[HSE] wurtzite GaN, fluorine interstitial defect complexed with a phosphorus-on-nitrogen substitution, charge 0, spin 1/2, about Cs symmetry, nucleus: Ga with 4 N at 1.96 to 2.01 Å and 1 F at 2.08 Å, 3.75 Å from the atom with the most spin, mean of 2 alike (remark: this charge is never the stable one): quadrupole coupling eQVzz/h of ⁶⁹Ga = -5.26 MHz, field-gradient asymmetry η = 0.78, net spin on the atom (in its Voronoi cell) = -0.001 electrons, net s spin on the atom (in its PAW sphere) = -0.001 electrons, net p spin on the atom (in its PAW sphere) = -0.001 electrons, net d spin on the atom (in its PAW sphere) = 0.001 electrons
[DD-PBE0 on HSE06 geometries] β-Ga2O3 [C2/m, #12], gallium-site vacancy complexed with a fluorine-on-oxygen substitution, charge 0, spin 1, on the Ga site with 4 O at a mean 1.84 Å and the O site with 3 Ga at a mean 1.91 Å, about C1 symmetry, nucleus: Ga with 6 O at 1.92 to 2.10 Å, 1.98 Å from the atom with the most spin, mean of 2 alike: quadrupole coupling eQVzz/h of ⁶⁹Ga = 11.9 MHz, net spin on the atom (in its Voronoi cell) = -0.007 electrons